formula & case & method & remark & result \\
\hline
interstitial H in amorphous SnO2 & 156-atom sample no. 6 & HSE & a learned potential made the glass; not checked against measurements; the RPA puts such levels lower in energy & depth of the (+1/-1) level below the conduction band edge with each charge state at its most stable site and only the hydride counted at -1 -1.21 eV; E$_{C}$ − ε(+1/-1) with each charge state at its lowest-energy site -0.56 eV \\
F on O's site in amorphous Ga-Zn oxide (Ga:Zn = 1:5) & mean over sites & HISS & a learned potential made the glass; not checked against measurements; some of its traps are shallow in r2SCAN, and may ionise in a larger cell & (+1/−1) level's depth below the conduction band minimum -0.16 eV \\
O at an interstitial site in amorphous In-Ga oxide (In:Ga = 1:1 at. ratio) & site whose q = 0 relaxed structure is a peroxide, cation distances 2.00 Å (Ga) and 2.16 Å (In) for one O, 2.22, 2.34 and 2.53 Å (all In) for the other & DD-PBE0 & a learned potential made the glass; not checked against measurements, and a related check on crystals missed; a single hole may be bound too weakly; one site in one model; includes a lasting rearrangement of the glass & (−1/−2) level's depth below the conduction band minimum 2.27 eV; (−1/−2) level relative to the valence band maximum 1.44 eV \\
t-Te & $\mathrm{Cl_{i}}$ & HSE & an unsure finite-size correction; a charge may not be stable; a lower state may be missing; spin-orbit coupling matters here, and is left out; this method missed its lab check & (+1/−1) level's depth below the conduction band minimum 0.11 eV \\